When the gas-phase electron-impact dissociative ionization e + In(SH)₂ → In(SH)⁺ + SH + 2e is calculated with CCSD(T)//ωB97X-D3(BJ) (remark: not checked against measurements), the 0 K thermochemical threshold energy is 9.90 eV.